* (0 0 1) monoclinic CoMg4 surface in C2/c, no. 15, 3.9 Å film: HSE06 hybrid DFT (remark: doubtful) work function 3.36 eV
* Hf3Ni2Si4 in C2/m, (110) surface, 10.7 Å film: HISS+SOC work function 3.74 eV